Calculated properties

orthorhombic Mn2Fe4CoNi5 [Pmm2, #25]; HSE (remark: doubtful: it includes the strain energy of another functional's geometry); formation enthalpy: 0.02 eV per atom
orthorhombic Na2Pd3O4 [Immm, #71]; LAK (remark: doubtful: it includes the strain energy of another functional's geometry); formation enthalpy: -1.13 eV per atom